DFT results

Task: estimate the r2SCAN with half a core hole result for an O atom (neighbours Ga at 1.83 Å (which has 4 O), Zn at 2.11 Å (5 O), In at 2.24 Å (6 O), In at 2.33 Å (6 O)) in amorphous InGaZnO4 cooled from the melt at 3 K/ps (quenched sample no. 6, free of defects, convolved with a 1 eV broadening function, energies calibrated on the observed peak of ZnO) (remark: such values missed their lab check; a learned potential made the glass).
Answer: O K-edge XANES onset energy at σ = 0.25 Mb 532.44 eV, O K-edge XAS intensity-weighted average energy (IWAE, 528–548 eV) 538.53 eV, location of the 1st of 3 maxima in the O K-edge absorption cross-section 534.9 eV, energy of the 2nd of 3 maxima in the oxygen K-edge X-ray absorption spectrum 537.5 eV and photon energy at the 3rd of 3 O K-edge absorption maxima 545.1 eV

Task: estimate the r2SCAN with a full core hole result for an O atom (neighbours Zn at 1.92 Å (which has 3 O), Zn at 1.95 Å (4 O), Zn at 2.01 Å (4 O), Zn at 2.20 Å (4 O)) in non-crystalline Ga-Zn oxide of metal composition Ga:Zn = 1:5 (quenched sample no. 2, free of defects, convolved with a 1 eV broadening function, energies calibrated on the observed peak of ZnO) (remark: such values missed their lab check; a learned potential made the glass).
Answer: O K-edge XANES onset energy at σ = 0.25 Mb 531.90 eV, O K-edge XAS intensity-weighted average energy (IWAE, 528–548 eV) 538.43 eV, location of the 1st of 3 maxima in the O K-edge absorption cross-section 533.1 eV, energy of the 2nd of 3 maxima in the oxygen K-edge X-ray absorption spectrum 537.0 eV and photon energy at the 3rd of 3 O K-edge absorption maxima 542.0 eV

Task: estimate the LAK with a full core hole on r2SCAN geometries result for an O atom (neighbours Zn at 1.87 Å (which has 4 O), Zn at 2.01 Å (4 O), Zn at 2.01 Å (4 O), Zn at 2.08 Å (4 O)) in non-crystalline Ga-Zn oxide of metal composition Ga:Zn = 1:1 (quench 8, defect-free, rearranged to lower energy, 1 eV broadening, energies calibrated to expt. ZnO peak) (remark: such values missed their lab check; a learned potential made the glass).
Answer: O K-edge XANES onset energy at σ = 0.25 Mb 531.88 eV, O K-edge XAS intensity-weighted average energy (IWAE, 528–548 eV) 538.78 eV, location of the 1st of 3 maxima in the O K-edge absorption cross-section 534.9 eV, energy of the 2nd of 3 maxima in the oxygen K-edge X-ray absorption spectrum 538.1 eV and photon energy at the 3rd of 3 O K-edge absorption maxima 544.6 eV

Q: What does r2SCAN with a full core hole give for an O atom (neighbours In at 2.07 Å (which has 5 O), In at 2.08 Å (5 O), In at 2.11 Å (6 O)) in non-crystalline In-Ga oxide of metal composition In:Ga = 2:1 (quenched sample no. 6, free of defects, convolved with a 1 eV broadening function, energies calibrated on the observed peak of ZnO) (remark: such values missed their lab check; a learned potential made the glass)?
A: The O K-edge XANES onset energy at σ = 0.25 Mb is 531.33 eV, the O K-edge XAS intensity-weighted average energy (IWAE, 528–548 eV) is 538.49 eV, the location of the 1st of 5 maxima in the O K-edge absorption cross-section is 533.0 eV, the energy of the 2nd of 5 maxima in the oxygen K-edge X-ray absorption spectrum is 535.0 eV, the photon energy at the 3rd of 5 O K-edge absorption maxima is 538.4 eV and the photon energy of the 4th of 5 absorption maxima at the oxygen K edge is 544.4 eV.

Q: What does r2SCAN with a full core hole give for an O atom (of a hydroxyl; neighbours In at 2.15 Å (which has 5 O), In at 2.23 Å (5 O), In at 2.44 Å (6 O); H at 0.983 Å; 0.98 Å from the defect) at interstitial H (charge +1; as a hydroxyl; nearest metals In at 2.6 Å, In at 2.8 Å, In at 2.9 Å, In at 2.9 Å and In at 3.1 Å) in amorphous In-Zn oxide (In:Zn = 5:1) (1 eV broadening, energy scale calibrated to ZnO's measured peak) (remark: such values missed their lab check; a learned potential made the glass)?
A: The O K-edge XANES onset energy at σ = 0.25 Mb is 533.26 eV, the O K-edge XAS intensity-weighted average energy (IWAE, 528–548 eV) is 539.28 eV, the location of the 1st of 3 maxima in the O K-edge absorption cross-section is 535.6 eV, the energy of the 2nd of 3 maxima in the oxygen K-edge X-ray absorption spectrum is 538.7 eV and the photon energy at the 3rd of 3 O K-edge absorption maxima is 546.1 eV.

Task: estimate the r2SCAN with half a core hole result for an O atom (of a hydroxyl; neighbours Zn at 2.04 Å (which has 4 O), Zn at 2.05 Å (4 O), In at 2.21 Å (6 O); H at 1.005 Å; 1.01 Å from the defect) at interstitial H (charge +1; as a hydroxyl; nearest metals Zn at 2.3 Å, Zn at 2.4 Å, In at 2.7 Å, Zn at 2.9 Å and Zn at 3.2 Å) in non-crystalline In-Zn oxide of metal composition In:Zn = 1:3 (broadened by 1 eV, energy scale aligned to the experimental peak of ZnO) (remark: such values missed their lab check; a learned potential made the glass; includes a lasting rearrangement of the glass).
Answer: O K-edge XANES onset energy at σ = 0.25 Mb 533.36 eV, O K-edge XAS intensity-weighted average energy (IWAE, 528–548 eV) 540.32 eV, location of the 1st of 3 maxima in the O K-edge absorption cross-section 538.1 eV, energy of the 2nd of 3 maxima in the oxygen K-edge X-ray absorption spectrum 541.0 eV and photon energy at the 3rd of 3 O K-edge absorption maxima 546.9 eV

Q: What does r2SCAN with a full core hole give for an O atom (neighbours Ga at 1.82 Å (which has 4 O), Zn at 2.03 Å (4 O), In at 2.11 Å (6 O)) in amorphous 1:2:1 indium-gallium-zinc oxide (quenched sample no. 8, free of defects, convolved with a 1 eV broadening function, energies calibrated on the observed peak of ZnO) (remark: such values missed their lab check; a learned potential made the glass)?
A: The O K-edge XANES onset energy at σ = 0.25 Mb is 531.86 eV, the O K-edge XAS intensity-weighted average energy (IWAE, 528–548 eV) is 538.38 eV, the location of the 1st of 3 maxima in the O K-edge absorption cross-section is 533.6 eV, the energy of the 2nd of 3 maxima in the oxygen K-edge X-ray absorption spectrum is 537.6 eV and the photon energy at the 3rd of 3 O K-edge absorption maxima is 543.2 eV.

Q: What does r2SCAN with a full core hole give for an O atom (neighbours Ga at 1.81 Å (which has 4 O), In at 2.10 Å (5 O), In at 2.18 Å (5 O), In at 2.61 Å (6 O)) in amorphous In-Ga-Zn oxide (In:Ga:Zn = 3:2:1) (defect-free, quenched sample 1, 1 eV broadening, energy scale calibrated to ZnO's measured peak) (remark: such values missed their lab check; a learned potential made the glass)?
A: The O K-edge XANES onset energy at σ = 0.25 Mb is 531.92 eV, the O K-edge XAS intensity-weighted average energy (IWAE, 528–548 eV) is 538.75 eV, the location of the 1st of 4 maxima in the O K-edge absorption cross-section is 533.8 eV, the energy of the 2nd of 4 maxima in the oxygen K-edge X-ray absorption spectrum is 536.9 eV, the photon energy at the 3rd of 4 O K-edge absorption maxima is 540.5 eV and the photon energy of the 4th of 4 absorption maxima at the oxygen K edge is 543.2 eV.

Task: estimate the r2SCAN with a full core hole result for an O atom (neighbours Zn at 1.84 Å (which has 3 O), Zn at 1.96 Å (4 O), Zn at 1.96 Å (4 O), Zn at 2.21 Å (5 O)) in amorphous In-Zn oxide (In:Zn = 1:5) (defect-free, quenched sample 6, 1 eV broadening, energy scale calibrated to ZnO's measured peak) (remark: such values missed their lab check; a learned potential made the glass).
Answer: O K-edge XANES onset energy at σ = 0.25 Mb 531.84 eV, O K-edge XAS intensity-weighted average energy (IWAE, 528–548 eV) 539.01 eV, location of the 1st of 2 maxima in the O K-edge absorption cross-section 534.4 eV and energy of the 2nd of 2 maxima in the oxygen K-edge X-ray absorption spectrum 544.1 eV

Q: What does r2SCAN with a full core hole give for an O atom (neighbours Zn at 1.91 Å (which has 4 O), Zn at 2.02 Å (4 O), Zn at 2.03 Å (4 O), In at 2.19 Å (5 O)) in amorphous 1:1:2 indium-gallium-zinc oxide (quenched sample no. 8, free of defects, convolved with a 1 eV broadening function, energies calibrated on the observed peak of ZnO) (remark: such values missed their lab check; a learned potential made the glass)?
A: The O K-edge XANES onset energy at σ = 0.25 Mb is 532.28 eV, the O K-edge XAS intensity-weighted average energy (IWAE, 528–548 eV) is 538.35 eV, the location of the 1st of 3 maxima in the O K-edge absorption cross-section is 533.8 eV, the energy of the 2nd of 3 maxima in the oxygen K-edge X-ray absorption spectrum is 535.8 eV and the photon energy at the 3rd of 3 O K-edge absorption maxima is 538.3 eV.

Task: estimate the r2SCAN with half a core hole result for an O atom (neighbours Ga at 1.82 Å (which has 5 O), Zn at 1.95 Å (5 O), In at 2.21 Å (6 O)) in amorphous 3:1:1 indium-gallium-zinc oxide (quenched sample no. 7, free of defects, convolved with a 1 eV broadening function, energies calibrated on the observed peak of ZnO) (remark: such values missed their lab check; a learned potential made the glass).
Answer: O K-edge XANES onset energy at σ = 0.25 Mb 532.03 eV, O K-edge XAS intensity-weighted average energy (IWAE, 528–548 eV) 539.01 eV, location of the 1st of 3 maxima in the O K-edge absorption cross-section 534.6 eV, energy of the 2nd of 3 maxima in the oxygen K-edge X-ray absorption spectrum 537.5 eV and photon energy at the 3rd of 3 O K-edge absorption maxima 542.3 eV

Task: estimate the r2SCAN with half a core hole result for an O atom (of a hydroxyl; neighbours Zn at 1.99 Å (which has 4 O), Zn at 2.03 Å (4 O), Zn at 2.12 Å (6 O); H at 0.986 Å; 0.99 Å from the defect) at interstitial H (charge +1; as a hydroxyl; nearest metals Zn at 2.3 Å, Zn at 2.4 Å, In at 2.5 Å, Zn at 2.5 Å and Zn at 2.6 Å) in non-crystalline In-Zn oxide of metal composition In:Zn = 1:2 (broadened by 1 eV, energy scale aligned to the experimental peak of ZnO) (remark: such values missed their lab check; a learned potential made the glass).
Answer: O K-edge XANES onset energy at σ = 0.25 Mb 533.76 eV, O K-edge XAS intensity-weighted average energy (IWAE, 528–548 eV) 540.28 eV and O K-edge NEXAFS peak energy (sole peak) 539.6 eV

Task: estimate the LAK with a full core hole on r2SCAN geometries result for an O atom (neighbours Ga at 1.83 Å (which has 5 O), Ga at 1.85 Å (4 O), Zn at 1.99 Å (4 O)) in non-crystalline Ga-Zn oxide of metal composition Ga:Zn = 2:1 (quenched sample no. 4, free of defects, convolved with a 1 eV broadening function, energies calibrated on the observed peak of ZnO) (remark: such values missed their lab check; a learned potential made the glass).
Answer: O K-edge XANES onset energy at σ = 0.25 Mb 532.14 eV, O K-edge XAS intensity-weighted average energy (IWAE, 528–548 eV) 539.02 eV, location of the 1st of 3 maxima in the O K-edge absorption cross-section 533.4 eV, energy of the 2nd of 3 maxima in the oxygen K-edge X-ray absorption spectrum 538.4 eV and photon energy at the 3rd of 3 O K-edge absorption maxima 545.3 eV

Q: What does r2SCAN with half a core hole give for an O atom (neighbours Ga at 1.94 Å (which has 4 O), Zn at 2.00 Å (5 O), Zn at 2.03 Å (4 O), In at 2.17 Å (5 O); 2.52 Å from the defect) at an O vacancy (charge +2; the missing O was bonded to 1 In, 1 Ga and 2 Zn; nearest metals Ga at 2.2 Å, Zn at 2.2 Å, Zn at 2.3 Å, In at 2.5 Å and Zn at 2.9 Å) in amorphous 1:3:6 indium-gallium-zinc oxide (broadened by 1 eV, energy scale aligned to the experimental peak of ZnO) (remark: such values missed their lab check; a learned potential made the glass)?
A: The O K-edge XANES onset energy at σ = 0.25 Mb is 532.22 eV, the O K-edge XAS intensity-weighted average energy (IWAE, 528–548 eV) is 538.76 eV, the location of the 1st of 2 maxima in the O K-edge absorption cross-section is 537.5 eV and the energy of the 2nd of 2 maxima in the oxygen K-edge X-ray absorption spectrum is 543.0 eV.

Q: What does r2SCAN with a full core hole give for an O atom (neighbours Ga at 1.79 Å (which has 4 O), In at 2.15 Å (6 O), In at 2.16 Å (6 O); 3.67 Å from the defect) at an O vacancy (charge 0; the missing O was bonded to 1 In and 2 Zn; nearest metals In at 1.2 Å, Zn at 2.3 Å, Zn at 2.4 Å, In at 3.0 Å and Zn at 3.1 Å) in amorphous In-Ga-Zn oxide (In:Ga:Zn = 2:1:3) (1 eV broadening, energy scale calibrated to ZnO's measured peak) (remark: such values missed their lab check; a learned potential made the glass; includes a lasting rearrangement of the glass)?
A: The O K-edge XANES onset energy at σ = 0.25 Mb is 531.90 eV, the O K-edge XAS intensity-weighted average energy (IWAE, 528–548 eV) is 538.17 eV, the location of the 1st of 3 maxima in the O K-edge absorption cross-section is 534.0 eV, the energy of the 2nd of 3 maxima in the oxygen K-edge X-ray absorption spectrum is 537.5 eV and the photon energy at the 3rd of 3 O K-edge absorption maxima is 539.2 eV.

Q: What does r2SCAN with a full core hole give for an O atom (neighbours In at 2.07 Å (which has 5 O), In at 2.13 Å (6 O), In at 2.14 Å (5 O)) in non-crystalline In-Ga oxide of metal composition In:Ga = 3:1 (quenched sample no. 8, free of defects, convolved with a 1 eV broadening function, energies calibrated on the observed peak of ZnO) (remark: such values missed their lab check; a learned potential made the glass)?
A: The O K-edge XANES onset energy at σ = 0.25 Mb is 531.38 eV, the O K-edge XAS intensity-weighted average energy (IWAE, 528–548 eV) is 538.42 eV, the location of the 1st of 4 maxima in the O K-edge absorption cross-section is 533.3 eV, the energy of the 2nd of 4 maxima in the oxygen K-edge X-ray absorption spectrum is 536.5 eV, the photon energy at the 3rd of 4 O K-edge absorption maxima is 541.0 eV and the photon energy of the 4th of 4 absorption maxima at the oxygen K edge is 544.3 eV.

Q: What does LAK with a full core hole on r2SCAN geometries give for an O atom (neighbours Zn at 1.89 Å (which has 4 O), Zn at 1.97 Å (4 O), In at 2.35 Å (6 O), In at 2.40 Å (6 O)) in amorphous 3:1:2 indium-gallium-zinc oxide (quenched sample no. 7, free of defects, convolved with a 1 eV broadening function, energies calibrated on the observed peak of ZnO) (remark: such values missed their lab check; a learned potential made the glass)?
A: The O K-edge XANES onset energy at σ = 0.25 Mb is 531.07 eV, the O K-edge XAS intensity-weighted average energy (IWAE, 528–548 eV) is 538.22 eV, the location of the 1st of 2 maxima in the O K-edge absorption cross-section is 533.4 eV and the energy of the 2nd of 2 maxima in the oxygen K-edge X-ray absorption spectrum is 537.3 eV.

Q: What does LAK with a full core hole on r2SCAN geometries give for an O atom (neighbours Zn at 1.91 Å (which has 4 O), In at 2.13 Å (6 O), In at 2.21 Å (5 O), In at 2.50 Å (6 O)) in amorphous 10:1:1 indium-gallium-zinc oxide (quenched sample no. 7, free of defects, convolved with a 1 eV broadening function, energies calibrated on the observed peak of ZnO) (remark: such values missed their lab check; a learned potential made the glass)?
A: The O K-edge XANES onset energy at σ = 0.25 Mb is 531.18 eV, the O K-edge XAS intensity-weighted average energy (IWAE, 528–548 eV) is 538.25 eV, the location of the 1st of 2 maxima in the O K-edge absorption cross-section is 533.3 eV and the energy of the 2nd of 2 maxima in the oxygen K-edge X-ray absorption spectrum is 538.8 eV.

Q: What does LAK with a full core hole on r2SCAN geometries give for an O atom (neighbours In at 2.15 Å (which has 6 O), In at 2.20 Å (5 O), In at 2.25 Å (6 O), In at 2.28 Å (6 O)) in a-In2O3 (quenched sample no. 6, free of defects, convolved with a 1 eV broadening function, energies calibrated on the observed peak of ZnO) (remark: such values missed their lab check; a learned potential made the glass)?
A: The O K-edge XANES onset energy at σ = 0.25 Mb is 531.47 eV, the O K-edge XAS intensity-weighted average energy (IWAE, 528–548 eV) is 538.16 eV, the location of the 1st of 4 maxima in the O K-edge absorption cross-section is 532.9 eV, the energy of the 2nd of 4 maxima in the oxygen K-edge X-ray absorption spectrum is 536.6 eV, the photon energy at the 3rd of 4 O K-edge absorption maxima is 540.3 eV and the photon energy of the 4th of 4 absorption maxima at the oxygen K edge is 543.8 eV.

Task: estimate the LAK with a full core hole on r2SCAN geometries result for an O atom (neighbours Ga at 1.79 Å (which has 4 O), Ga at 1.93 Å (5 O), In at 2.17 Å (6 O)) in amorphous In-Ga oxide (In:Ga = 1:5) (defect-free, quenched sample 3, rearranged to a lower form, 1 eV broadening, energy scale calibrated to ZnO's measured peak) (remark: such values missed their lab check; a learned potential made the glass).
Answer: O K-edge XANES onset energy at σ = 0.25 Mb 532.36 eV, O K-edge XAS intensity-weighted average energy (IWAE, 528–548 eV) 538.75 eV, location of the 1st of 3 maxima in the O K-edge absorption cross-section 534.1 eV, energy of the 2nd of 3 maxima in the oxygen K-edge X-ray absorption spectrum 537.9 eV and photon energy at the 3rd of 3 O K-edge absorption maxima 541.3 eV

Q: What does r2SCAN with half a core hole give for an O atom (neighbours Ga at 1.89 Å (which has 4 O), Ga at 1.89 Å (4 O), Ga at 1.98 Å (5 O)) in non-crystalline In-Ga oxide of metal composition In:Ga = 1:1 (quenched sample no. 7, free of defects, convolved with a 1 eV broadening function, energies calibrated on the observed peak of ZnO) (remark: such values missed their lab check; a learned potential made the glass)?
A: The O K-edge XANES onset energy at σ = 0.25 Mb is 532.68 eV, the O K-edge XAS intensity-weighted average energy (IWAE, 528–548 eV) is 539.01 eV, the location of the 1st of 3 maxima in the O K-edge absorption cross-section is 535.6 eV, the energy of the 2nd of 3 maxima in the oxygen K-edge X-ray absorption spectrum is 538.3 eV and the photon energy at the 3rd of 3 O K-edge absorption maxima is 540.2 eV.

Q: What does r2SCAN with a full core hole give for an O atom (neighbours Ga at 1.82 Å (which has 4 O), Zn at 2.00 Å (4 O), In at 2.12 Å (6 O)) in amorphous 1:4:1 indium-gallium-zinc oxide (quenched sample no. 6, free of defects, convolved with a 1 eV broadening function, energies calibrated on the observed peak of ZnO) (remark: such values missed their lab check; a learned potential made the glass)?
A: The O K-edge XANES onset energy at σ = 0.25 Mb is 531.54 eV, the O K-edge XAS intensity-weighted average energy (IWAE, 528–548 eV) is 538.56 eV, the location of the 1st of 3 maxima in the O K-edge absorption cross-section is 534.2 eV, the energy of the 2nd of 3 maxima in the oxygen K-edge X-ray absorption spectrum is 538.1 eV and the photon energy at the 3rd of 3 O K-edge absorption maxima is 545.4 eV.

Task: estimate the LAK with a full core hole on r2SCAN geometries result for an O atom (neighbours Zn at 1.93 Å (which has 4 O), Zn at 1.96 Å (5 O), In at 2.01 Å (5 O), Zn at 2.07 Å (5 O)) in amorphous In-Zn oxide (In:Zn = 2:1) (defect-free, quenched sample 2, 1 eV broadening, energy scale calibrated to ZnO's measured peak) (remark: such values missed their lab check; a learned potential made the glass).
Answer: O K-edge XANES onset energy at σ = 0.25 Mb 531.58 eV, O K-edge XAS intensity-weighted average energy (IWAE, 528–548 eV) 538.92 eV, location of the 1st of 3 maxima in the O K-edge absorption cross-section 535.1 eV, energy of the 2nd of 3 maxima in the oxygen K-edge X-ray absorption spectrum 537.6 eV and photon energy at the 3rd of 3 O K-edge absorption maxima 545.9 eV

Q: What does r2SCAN with a full core hole give for an O atom (of a hydroxyl; neighbours Zn at 1.98 Å (which has 4 O), In at 2.17 Å (5 O), In at 2.58 Å (5 O); H at 0.982 Å; 0.98 Å from the defect) at interstitial H (charge +1; as a hydroxyl; nearest metals Zn at 2.5 Å, In at 2.6 Å, In at 2.9 Å, In at 3.1 Å and Ga at 3.2 Å) in amorphous 4:2:3 indium-gallium-zinc oxide (broadened by 1 eV, energy scale aligned to the experimental peak of ZnO) (remark: such values missed their lab check; a learned potential made the glass)?
A: The O K-edge XANES onset energy at σ = 0.25 Mb is 533.31 eV, the O K-edge XAS intensity-weighted average energy (IWAE, 528–548 eV) is 539.18 eV, the location of the 1st of 2 maxima in the O K-edge absorption cross-section is 534.9 eV and the energy of the 2nd of 2 maxima in the oxygen K-edge X-ray absorption spectrum is 537.9 eV.

Q: What does r2SCAN with half a core hole give for an O atom (neighbours In at 2.09 Å (which has 6 O), In at 2.10 Å (6 O), In at 2.23 Å (6 O)) in amorphous 5:1:6 indium-gallium-zinc oxide (quenched sample no. 6, free of defects, convolved with a 1 eV broadening function, energies calibrated on the observed peak of ZnO) (remark: such values missed their lab check; a learned potential made the glass)?
A: The O K-edge XANES onset energy at σ = 0.25 Mb is 530.96 eV, the O K-edge XAS intensity-weighted average energy (IWAE, 528–548 eV) is 538.23 eV, the location of the 1st of 4 maxima in the O K-edge absorption cross-section is 533.0 eV, the energy of the 2nd of 4 maxima in the oxygen K-edge X-ray absorption spectrum is 536.1 eV, the photon energy at the 3rd of 4 O K-edge absorption maxima is 538.6 eV and the photon energy of the 4th of 4 absorption maxima at the oxygen K edge is 545.0 eV.

Task: estimate the LAK with a full core hole on r2SCAN geometries result for an O atom (neighbours In at 2.05 Å (which has 5 O), In at 2.09 Å (5 O), In at 2.21 Å (6 O)) in amorphous In-Zn oxide (In:Zn = 1:1) (defect-free, quenched sample 7, 1 eV broadening, energy scale calibrated to ZnO's measured peak) (remark: such values missed their lab check; a learned potential made the glass).
Answer: O K-edge XANES onset energy at σ = 0.25 Mb 530.89 eV, O K-edge XAS intensity-weighted average energy (IWAE, 528–548 eV) 538.24 eV, location of the 1st of 4 maxima in the O K-edge absorption cross-section 533.7 eV, energy of the 2nd of 4 maxima in the oxygen K-edge X-ray absorption spectrum 536.7 eV, photon energy at the 3rd of 4 O K-edge absorption maxima 538.9 eV and photon energy of the 4th of 4 absorption maxima at the oxygen K edge 545.2 eV

Q: What does r2SCAN with half a core hole give for an O atom (neighbours Ga at 1.85 Å (which has 4 O), Zn at 1.99 Å (4 O), In at 2.12 Å (6 O), In at 2.33 Å (5 O)) in amorphous 2:1:1 indium-gallium-zinc oxide (quenched sample no. 5, free of defects, convolved with a 1 eV broadening function, energies calibrated on the observed peak of ZnO) (remark: such values missed their lab check; a learned potential made the glass)?
A: The O K-edge XANES onset energy at σ = 0.25 Mb is 532.59 eV, the O K-edge XAS intensity-weighted average energy (IWAE, 528–548 eV) is 539.08 eV, the location of the 1st of 2 maxima in the O K-edge absorption cross-section is 534.5 eV and the energy of the 2nd of 2 maxima in the oxygen K-edge X-ray absorption spectrum is 538.3 eV.

Q: What does r2SCAN with a full core hole give for an O atom (neighbours Ga at 1.91 Å (which has 4 O), Ga at 1.95 Å (4 O), In at 2.15 Å (5 O); 1.7 Å from the defect) at an O vacancy (charge +2; the missing O was bonded to 1 In and 2 Ga; nearest metals Ga at 1.8 Å, In at 2.1 Å, Ga at 2.6 Å, Ga at 3.2 Å and In at 3.3 Å) in non-crystalline In-Ga oxide of metal composition In:Ga = 1:2 (broadened by 1 eV, energy scale aligned to the experimental peak of ZnO) (remark: such values missed their lab check; a learned potential made the glass; includes a lasting rearrangement of the glass)?
A: The O K-edge XANES onset energy at σ = 0.25 Mb is 532.11 eV, the O K-edge XAS intensity-weighted average energy (IWAE, 528–548 eV) is 538.48 eV, the location of the 1st of 3 maxima in the O K-edge absorption cross-section is 533.3 eV, the energy of the 2nd of 3 maxima in the oxygen K-edge X-ray absorption spectrum is 537.2 eV and the photon energy at the 3rd of 3 O K-edge absorption maxima is 543.2 eV.

Q: What does r2SCAN with a full core hole give for an O atom (neighbours Ga at 1.86 Å (which has 4 O), Ga at 1.90 Å (5 O), Ga at 2.02 Å (6 O)) in a-Ga2O3 (quenched sample no. 8, free of defects, convolved with a 1 eV broadening function, energies calibrated on the observed peak of ZnO) (remark: such values missed their lab check; a learned potential made the glass)?
A: The O K-edge XANES onset energy at σ = 0.25 Mb is 532.84 eV, the O K-edge XAS intensity-weighted average energy (IWAE, 528–548 eV) is 538.60 eV, the location of the 1st of 3 maxima in the O K-edge absorption cross-section is 535.1 eV, the energy of the 2nd of 3 maxima in the oxygen K-edge X-ray absorption spectrum is 538.1 eV and the photon energy at the 3rd of 3 O K-edge absorption maxima is 545.3 eV.

Task: estimate the r2SCAN with a full core hole result for an O atom (neighbours Ga at 1.84 Å (which has 4 O), Ga at 1.87 Å (4 O), In at 2.17 Å (5 O); 2.86 Å from the defect) at an O vacancy (charge +2; the missing O was bonded to 2 Ga and 1 Zn; nearest metals Zn at 2.2 Å, In at 2.5 Å, Ga at 2.7 Å, Ga at 3.0 Å and Zn at 3.2 Å) in amorphous 2:3:1 indium-gallium-zinc oxide (broadened by 1 eV, energy scale aligned to the experimental peak of ZnO) (remark: such values missed their lab check; a learned potential made the glass).
Answer: O K-edge XANES onset energy at σ = 0.25 Mb 532.83 eV, O K-edge XAS intensity-weighted average energy (IWAE, 528–548 eV) 538.41 eV, location of the 1st of 2 maxima in the O K-edge absorption cross-section 534.6 eV and energy of the 2nd of 2 maxima in the oxygen K-edge X-ray absorption spectrum 543.0 eV

Q: What does LAK with a full core hole on r2SCAN geometries give for an O atom (neighbours Ga at 1.91 Å (which has 4 O), Zn at 2.00 Å (4 O), Zn at 2.00 Å (4 O), Zn at 2.04 Å (4 O)) in non-crystalline Ga-Zn oxide of metal composition Ga:Zn = 1:2 (quenched sample no. 5, free of defects, convolved with a 1 eV broadening function, energies calibrated on the observed peak of ZnO) (remark: such values missed their lab check; a learned potential made the glass)?
A: The O K-edge XANES onset energy at σ = 0.25 Mb is 532.52 eV, the O K-edge XAS intensity-weighted average energy (IWAE, 528–548 eV) is 538.69 eV, the location of the 1st of 2 maxima in the O K-edge absorption cross-section is 534.3 eV and the energy of the 2nd of 2 maxima in the oxygen K-edge X-ray absorption spectrum is 536.8 eV.

Q: What does LAK with a full core hole on r2SCAN geometries give for an O atom (neighbours In at 2.04 Å (which has 6 O), In at 2.07 Å (5 O), In at 2.18 Å (6 O)) in amorphous 4:1:1 indium-gallium-zinc oxide (quenched sample no. 6, free of defects, convolved with a 1 eV broadening function, energies calibrated on the observed peak of ZnO) (remark: such values missed their lab check; a learned potential made the glass)?
A: The O K-edge XANES onset energy at σ = 0.25 Mb is 531.23 eV, the O K-edge XAS intensity-weighted average energy (IWAE, 528–548 eV) is 537.77 eV, the location of the 1st of 2 maxima in the O K-edge absorption cross-section is 533.2 eV and the energy of the 2nd of 2 maxima in the oxygen K-edge X-ray absorption spectrum is 539.7 eV.